DFT results

| formula | symmetry | system | method | remark | workfunction [eV] |
|---|---|---|---|---|---|
| monoclinic VPdTe₄ | Cm, #8 | two-dimensional crystal, 1 layer thick | HSE06+D3(BJ) | doubtful | 4.75 |
| orthorhombic YScGa (001) | Pnma, #62 | film thickness 8.2 Å | r²SCAN-L | - | 2.83 |
| cubic TiTaMoRh (110) | F-43m, #216 | film thickness 11.1 Å | hybrid DFT (HSE06) | - | 4.61 |
| Au3Ag6In2 | C2/m | (001) surface, 10.1 Å film | DFT (PBEsol) | - | 4.38 |
| hexagonal ScCuIn (11-20) | P6₃/mmc, #194 | film thickness 4.5 Å | BEEF-vdW | - | 4.25 |
| monoclinic In₂Sb₂S₃Te₃ | Pm, #6 | two-dimensional crystal, 2-layer stack | r²SCAN+rVV10 | doubtful | 5.22 |
| orthorhombic Mg₄La₂PtPd (010) | Amm2, #38 | film thickness 10.7 Å | HISS | - | 3.20 |
| rhombohedral KBiTe₂ (10-10) | R-3m, #166 | film thickness 6.5 Å | DFT (r2SCAN) | doubtful: the k-mesh, or the interpolation on it, may be too coarse | 3.48 |
| Hf2Nb2CN2 | Imm2 | (010) surface, 11.1 Å film | DFT (PBEsol) | - | 3.31 |
| hexagonal Cu₆InSn (11-20) | P-6m2, #187 | film thickness 13.6 Å | BEEF-vdW | - | 4.52 |
| LaIrRhAs2 | P4/nmm | (100) surface, 6.5 Å film | DFT (PBEsol) | - | 4.00 |
| hexagonal Nb₂Co₃Al (10-10) | P6₃/mmc, #194 | film thickness 12.6 Å | DFT (PBEsol) | - | 4.36 |